DFT results

DFT-HSE06 gives Pd_Mg in B1 magnesia (charge -1, spin 1/2, about D4h symmetry, nucleus: Mg with 6 O at 2.09 to 2.13 Å, 2.95 Å from the atom with the most spin, mean of 4 alike) a ²⁵Mg quadrupolar coupling constant CQ of -1.58 MHz, a η of 0.74 and a spin density integrated over the atom's Voronoi cell of -0.002 electrons.
DD-PBE0 on HSE06 geometries predicts that a nearest-neighbor Mg_Si–Mg_Si pair in 4H-carborundum (P6₃mc) (4H polytype, charge -1, spin 3/2, on the hexagonal site of Si and the quasi-cubic site of Si, about C1 symmetry, nucleus: Mg with 4 C at 2.05 to 2.17 Å, part of the defect, 2.07 Å from the atom with the most spin) (remark: the sign means little, as η is near 1) has a ²⁵Mg quadrupolar coupling constant CQ of 12.0 MHz.